At the r2SCAN+rVV10 level, Ag(111) bonded to ThH2-type Pt₂Si(100) shows a separation work of 2.35 J m-2, a work of adhesion (capped at twice the metal surface energy) of 2.35 J m-2, a Young contact angle θY of 26 ° and a separation between the metal and substrate slabs of 2.31 Å.
At the r2SCAN+rVV10 level, CoAl(110) on SiC(10−10) (4H structure) shows a separation between the metal and substrate slabs of 1.52 Å.
According to r²SCAN, Te in place of As at the interface of Ag(110) on GaAs(110) (2.2×10¹⁴ per cm²) (remark: a lone dopant may differ; an idealized interface; this method failed its lab check on Si and Ge) has an electron barrier change due to interface doping, ΦBn(doped) − ΦBn(clean) of 0.00 eV.
According to r2SCAN+rVV10 with HSE06 band edges, cubic HfO₂(110) on a monoclinic ScAl₃N₄(010) [wurtzite (11-20)] substrate has a hole barrier from HfO₂ into ScAl₃N₄ of -1.13 eV and an electron barrier from ScAl₃N₄ into HfO₂ of -0.74 eV.
According to r2SCAN+rVV10 with HSE06 band edges, Ru(0001) on Nb2O5(110) (B-type pentoxide structure) has an n-type Schottky barrier height of 0.97 eV.
According to r2SCAN+rVV10, a film of cubic SrCl₂(111) on monoclinic LuTaO₄(010) has an ideal work of separation (W_sep) of 0.33 J m-2, a shortest nearest-neighbor distance across the interface of 2.62 Å and a dipole potential step across the interface of -0.09 eV.
At the r2SCAN+rVV10 with HSE06 band edges level, monolayer HfSe₃ stacked on monolayer HfSe₂ (remark: this method failed a lab check: barrier for holes) shows a hole barrier from HfSe₂ into HfSe₃ of -0.194 eV.
According to r2SCAN+rVV10 with HSE06 band edges, a monoclinic TaSb₂(201̄) contact to SiC(110) (F4̄3m) (remark: this method failed a lab check: a barrier's change between two metals on one substrate) has an n-type Schottky barrier height of 0.56 eV and a p-type Schottky barrier height of 1.66 eV.